DFT results

r2SCAN+rVV10 gives HfCl4 adsorbed on bare monoclinic ZrO2(-111) (coverage 0.75 per nm², intact) (remark: partly dissociated, with a bond stretched by over 18%) a shortest Cl-Zr bond length between adsorbate and surface of 2.75 Å, a shortest Hf-O bond length between adsorbate and surface of 1.99 Å and a largest Δr(Hf–Cl) upon adsorption of 0.443 Å.